Computed values

## Mn₂₃C₆ in Fm3̄m
PBEsol+DMFT results
maximum long-time d-shell magnetic moment in the paramagnetic phase: 2.679 Bohr magnetons
max. instantaneous d moment: 3.085 Bohr magnetons

## Mg₈Au₃Bi₂ in Cmmm, neutral Mg vacancy defect (11-fold site), 26-atom supercell, referenced to the pure elements
DFT (PBEsol) results
formation enthalpy: 1.36 eV

## HfTaAg in P4/nmm, (101) facet, 12.8 Å thick film
r2SCAN meta-GGA results
D(E) averaged from about 0.2 eV below to about 0.2 eV above E_F: 0.919 states/eV per atom

## Ti₄Nb₄Zn in I4/mmm
HSE06 hybrid DFT results
D(E) averaged from about 0.4 eV below to about 0.4 eV above E_F: 1.013 states/eV per atom

## CrMn₃Te₈ in R3̄m, nanosheet, 1 layer thick
HSE06 hybrid DFT results
D(E) averaged from about 0.2 eV below to about 0.2 eV above E_F: 0.243 states/eV per atom
spin polarization P close to the Fermi level: 57.58 %
highest spin moment of any atom: 3.925 Bohr magnetons

## NiPtO3 in R-3, S substituting for O, 1 in 24
DFT (PBEsol) results
remark: not the ground state
theoretical E_LUMO − E_HOMO: 0.000 eV

## cubic cesium hexabromohafnate, (111) facet, 18.7 Å thick film
rMS-RPBEl results
ionization energy: 6.29 eV

## Ga3AlP3As in Pmm2, Te substituting for P (site 3 of 6), 1 in 12
TASK results
theoretical largest energy gap near the Fermi level: 1.385 eV
theoretical E_LUMO − E_HOMO: 0.000 eV

## SrPdTe in I4₁md, (110) facet, 4.7 Å thick film
SCAN+rVV10 results
theoretical bandgap energy: 0.63 eV

## Si₂SeS in C2
r2SCAN+rVV10 results
mixing energy relative to SiS and SiSe in the C2/m structure: 0.237 meV atom⁻¹

## NbVB in I4/mmm, (001) facet, 13.0 Å thick film
r2SCAN+D3(BJ) results
specific surface energy: 3.71 J/m²

## Al₂S₂Se in C2/m, nanosheet, 1 layer thick
DFT-LDA results
remark: doubtful: it includes the strain energy of another functional's geometry
heat of formation: -0.97 eV atom⁻¹